{"formula": "Zn4BeSSe4", "sg": "R3m", "xc": "HSE06 hybrid DFT", "theoretical lowest direct bandgap [eV]": 2.727}
{"formula": "BaAg2GeSSe3", "sg": "P1", "case": "+2% uniaxial strain along [100], other dimensions held", "xc": "CAM-B3LYP", "theoretical lowest direct bandgap [eV]": 4.159}
{"formula": "TlLaNa2I6", "sg": "R3", "case": "at 1 GPa", "xc": "DFT-LDA", "theoretical lowest direct bandgap [eV]": 2.837}
{"formula": "LuBaO6Br", "sg": "P312", "case": "on the lattice of BaLuO6I", "xc": "HSE06 hybrid DFT", "theoretical lowest direct bandgap [eV]": 2.750}